Simulation summary

compound  space group  system  theory  remark  result
Co₁₂WTa₂  I4/m, tetragonal  -  EAM (force field)  -  K0 201 GPa
GaPtV  I4mm, tetragonal  neutral vacancy on the gallium sublattice (v_Ga), 27-site supercell  r²SCAN  -  average outward breathing displacement of the defect's nearest neighbours -0.035 Å; largest host-atom relaxation distance 0.122 Å
CdHg3S2SeTe  Amm2  -  rVV10  doubtful: it includes the strain energy of another functional's geometry  ΔH_mix relative to Cd₄S₂SeTe (Amm2) and Hg₄S₂SeTe (Amm2) 6.504 meV per atom
MnPd12Au3  P4/mmm  neutral Pd-on-Au antisite (site 1 of 2), 32-atom cell  GGA-PBEsol  -  average DOS within approximately ±0.4 eV of the Fermi level 1.295 states/eV per atom; maximum site-projected spin moment 3.907 Bohr magnetons
AgZn2AlSe4  I-42m  (100) surface, 8.6 Å film  HSE  -  electron affinity χ 4.3 eV
ZrTeS₄  P2/m, monoclinic  ultrathin sheet, N = 2 layers  DFT-LDA  doubtful  hole effective mass (harmonic mean over directions) 0.150 m0
potassium hexafluoroarsenate  C2/m, monoclinic  -  GGA-PBEsol  -  electron band mass 0.93 m0
Ni₅Co₃  Pmm2, orthorhombic  neutral vacancy on the cobalt sublattice (V_Co) (site 1 of 3), 32-atom supercell, Co-rich conditions  r²SCAN  -  defect formation energy 1.7 eV
C11b AlCr₂  -  titanium atom occupying a chromium lattice site (Ti_Cr), on 1 of 18 sublattice sites  r²SCAN  -  average DOS within approximately ±0.4 eV of the Fermi level 0.718 states/eV per atom
Mn₂La₃Sb₃O₁₄  R3̄m, rhombohedral  -  GGA-PBEsol  -  maximum site-projected spin moment 4.226 Bohr magnetons
InBi₃Se₆  P2₁/m, monoclinic  -  PET-OMat-S (machine-learned potential)  -  average volume per atom 34 A^3/atom
Sc2MoGa5  I4mm  -  HSE  doubtful: it includes the strain energy of another functional's geometry  heat of formation -0.4 eV/atom
Cu7GaSi2  I4/mmm  -  BEEF-vdW  doubtful: it includes the strain energy of another functional's geometry  heat of formation 0.0 eV/atom
FeLa₂LiO₆  R3̄, rhombohedral  sulfur atom occupying an oxygen lattice site (S_O), on 1 of 24 sublattice sites  r2SCAN+rVV10  not the ground state; doubtful: it includes the strain energy of another functional's geometry  energy of substitution 3.9 eV
Au₃Sb₂(112̄0) slab  R3̄m, rhombohedral  4.0-Å-thick slab  r²SCAN  -  workfunction 4.6 eV
CaBi2S4  -  neutral S vacancy (6-fold site) in a sheet, 28-atom cell  GGA-PBEsol  doubtful  ionization energy 5.2 eV
Au₂Mg₂Ca  P4/mmm, tetragonal  neutral vacancy on the calcium sublattice (V_Ca), 30-atom supercell, elemental reference states  GGA-PBEsol  -  defect formation energy 3.1 eV
ordered La₂Br₂.₅Cl₀.₅  C2/m, monoclinic  neutral vacancy on the lanthanum sublattice (V_La) (next to 4 Br and 2 Cl), 30-site supercell  HSE  -  average DOS within approximately ±0.4 eV of the Fermi level 0.285 states/eV per atom
SrPS₃  P2₁/c, monoclinic  tin atom occupying a phosphorus lattice site (Sn_P), x_Sn = 12.5%  HSE  -  lattice parameter along the a axis 6.830 Å; cell length b 7.716 Å; c lattice constant 11.50 Å; average bond length at the dopant site (4 nearest neighbors) 2.424 Å; volumetric strain based on volume per atom 2.240 %
Co₄NbTi  C2/m, monoclinic  -  HSE  -  average DOS within approximately ±0.4 eV of the Fermi level 0.845 states/eV per atom
Mg₂AlSbO₆  R3, rhombohedral  -  HSE  -  average volume per atom 10 A^3/atom
Ga3NP2  I-4m2  (100) surface, 7.3 Å film  SCAN  doubtful: it includes the strain energy of another functional's geometry  surface energy 0.9 J/m2
SnGe₄Si(1 0 0) slab  I4̄m2, tetragonal  8.2-Å-thick slab passivated with hydrogen  HSEsol  -  electron affinity χ 3.2 eV
Ti3FeRh2  P4/mmm  (110) surface, 4.1 Å film  HISS  -  workfunction 4.3 eV